formula	case	functional	max. bond angle Cl-Nb-O [°]
gaseous NbOCl3⁺	doublet, cation of: trichlorooxoniobium	ωB97X-D3(BJ)	109